r2SCAN on HSE06 geometries predicts that N on O's site next to Si on Hf's site in HfO2 (Pca21) (charge 0, spin 1/2, on the O site with 3 Hf at a mean 2.10 Å, about C1 symmetry, nucleus: Si with 4 O at 1.69 to 1.97 Å and 1 N at 1.83 Å, part of the defect, 1.83 Å from the atom with the most spin) (remark: this charge is never the stable one; the electron may be partly the host's own) has a Voronoi spin population of the atom of -0.014 electrons.